First-principles data

Crystal	System	Method	Breaking Ni-N bond distance at the TS [Å]	Magnitude of the TS imaginary frequency with the slab atoms held fixed [cm⁻¹]	net Bader charge of the adsorbate at the transition state [e]	Change in forward activation energy on including zero-point energy [eV]
reaction Ni(tmeda)* → Ni* + tmeda* on Ni/Si-terminated NiSi(010) (axes b < a < c)	tmeda: tetramethylethylenediamine	rev-vdW-DF2	2.93	53	-0.34	-0.03